Computed values

Calculations on an O atom (neighbours Zn at 1.98 Å (which has 4 O), Zn at 2.11 Å (3 O), In at 2.13 Å (6 O), In at 2.16 Å (5 O); 2.82 Å from the defect) at an O vacancy (charge 0; the missing O was bonded to 2 In and 1 Zn; nearest metals Zn at 1.7 Å, In at 1.8 Å, In at 2.3 Å, Ga at 3.2 Å and Ga at 3.2 Å) in amorphous InGaZnO4 (cooled at 270 K/ps) with HSE06 on r2SCAN geometries (remark: such values missed their lab check; a learned potential made the glass) yield a quadrupole coupling C_Q of ¹⁷O of 3.28 MHz and a field-gradient asymmetry η of 0.77.